Computed values

Compound; Symmetry; Case; Method; Remark; Result
MoCa2N3; P-1, No. 2; O on the N site (site 2 of 3), 1 in 18; r2SCAN; -; substitution energy -1.4 eV
CdPb2SSe2; I4mm, No. 107; neutral S on the Cd site, 30-atom cell, from the pure elements; HSE06; doubtful: it includes the strain energy of another functional's geometry; formation enthalpy 3.2 eV